Calculated properties

CrNb6 (space group No. 12), under uniaxial strain of -1% in the [100] direction; PBEsol; volume 16.6 Å³/atom
Mg3SSeTe (space group No. 8); r2SCAN (remark: without LO-TO splitting); maximum zone-center phonon frequency (no LO-TO splitting) 329 cm-1
ordered In0.75Al0.25N (space group No. 215), (001) plane strained biaxially by +1%; r2SCAN; E_strained − E_unstrained 1.406 meV atom⁻¹; mean in-plane stress σ∥ (positive = tensile) 1.674 GPa
BGaN2 (space group No. 26); PBEsol; volume 8.3 Å³/atom